formula, space group, case, functional, density of states within about 0.2 eV of the Fermi energy [states/eV per atom]
BaMoSbO6, "P312, trigonal", -, r2SCAN, 0.291
Pt2Ag3, R-3m, "(10-11) surface, 7.2 Å film", HSE12s, 0.379